We ran HSE06+D3(BJ)//r2SCAN+rVV10 on a cluster of 6 Mg atoms on the bare GaAs(110) surface (minimum-energy configuration found, non-reacted with the surface) (remark: the same calculation in r2SCAN+rVV10 missed its lab check; the flat form isn't level) and found that its binding energy per atom relative to isolated adatoms (positive = bound) is 0.12 eV and its E_bind per atom, free-atom reference (positive = stable) is 1.73 eV.